Calculated properties

Crystal	System	Method	Remark	Result
anatase TiO$_2$ (001) (bulk I41/amd, free-standing slab, 6 cation layers)	2×2 cell, with 6 H2O taken up on each face per 57 Å² cell	one-shot HSE06 on r2SCAN+rVV10 orbitals and geometries	not checked against measurements; some molecules are loosely bound and turn easily; sensitive to the arrangement of H	change in ionisation energy from the bare film (from the bulk band edge, mean of both faces) -0.92 eV
sinoite (Si$_2$N$_2$O)	fluorine substituting for oxygen (FO), charge -1, atom: N with 3 Si at 1.70 to 1.94 Å, 2.6 Å from the defect	r²SCAN	-	Bader charge of N (ground state) -2.27 e; change in the Bader charge of N (from the perfect crystal) 0.04 e
GaN(0001)-(2×2)-Ga_ad, clean surface	neutral O atom on N's site, 1.05 nm² cell	r2SCAN+rVV10	the polar slab has an unscreened field	Bader charge of the O atom (in the second atomic layer) -1.35 e; Bader charge of the O atom (in the fourth atomic layer) -1.35 e; Bader charge of the O atom (in the sixth atomic layer) -1.35 e
gas-phase reaction SnH3(NEtMe) → SnH3(NHMe) + C2H4	-	r2SCAN-D4//PBE0-D3(BJ)	not checked against measurements	reaction enthalpy at 298 K 83.1 kJ/mol
phosphosilicate glass with one P to eight Si (modelled as Si32P4O74)	reaction P-O + H2 → P-H + H-O of one molecule with one P-O bond, at one 1.58 Å bond picked for a low product, with the attacked P bonded to 4 O, and the leaving O to 1 P and 1 Si at an angle of 147° to the bond	r2SCAN+rVV10	the glass is a bond-switching model	zero-point correction to the energy of the molecule beside the bond before it reacts (relative to the free gas and the empty glass) 0.10 eV; zero-point correction to the reaction energy (from the free gas and the empty glass) 0.27 eV
amorphous HfO$_2$ with 6.7 OH per 100 Å² of surface	reaction O-H* + Ru(dmbd)(CO)3 → O-Ru(CO)3(dmbd·H)* (Ru(dmbd)(CO)3 = tricarbonyl(2,3-dimethylbutadiene)ruthenium), 1.19 nm² cell, gas at 10 Pa	transition-state theory on HSE06-D3(BJ)//r2SCAN+rVV10	r2SCAN+rVV10 missed its lab check on sticking probabilities; a lower path may exist; one patch of a glass that a learned potential made; with estimated vibrations	log10 of the rate constant of the reaction from the adsorbed state in s⁻¹ (250 °C) -4.4
the gas-phase ion-pair formation e⁻ + WOBr4 → WOBr3⁺ + Br⁻ + e⁻	-	B2GP-PLYP-D3(BJ)//ωB97X-D3(BJ)	not checked against measurements	thermochemical threshold energy at 0 K 6.63 eV
S in place of one Rh atom 5.2 Å below the Rh(110) surface	-	BEEF-vdW on rescaled rev-vdW-DF2 geometries	the same calculation in rev-vdW-DF2 missed its lab check on pure metals	substitution energy (S taken from gaseous H2S minus H2, Rh returned to solid Rh) 0.93 eV
gaseous MeN=CH2	name: N-methylmethanimine	ωB97X-D3(BJ)	-	Hirshfeld charge on the CH2 group 0.11 e; Hirshfeld charge on the N atom -0.20 e; Hirshfeld charge on the CH3 group 0.09 e
F$_2$ adsorbate on a free graphene layer	coverage 0.77 per nm², intact	r2SCAN+rVV10	not checked against measurements; at best metastable, as a reacted form is lower in r2SCAN+rVV10	adsorption energy (negative if bound) -0.27 eV
monoclinic (P21/c) HfO2 with Sc on 6.25% of the cation sites and F on 3.12% of the anion sites	stress-free, one quasi-random Hf30Sc2O62F2 cell	HSE06 on r2SCAN+rVV10 geometries	not checked against measurements	theoretical band gap (counting any defect levels) 5.8 eV
product-side complex on the gas-phase ligand-exchange pathway from Rh(CH$_2$CHCH$_2$)$_3$ + SiH(CH$_3$)$_3$ to RhH(CH$_2$CHCH$_2$)$_2$ + Si(CH$_2$CHCH$_2$)(CH$_3$)$_3$	singlet	ωB97X-D3(BJ)	-	entropy at 298 K and 1 bar relative to the separated reactants -178.3 J/(mol K); total Hirshfeld charge on the first reactant's atoms -0.03 e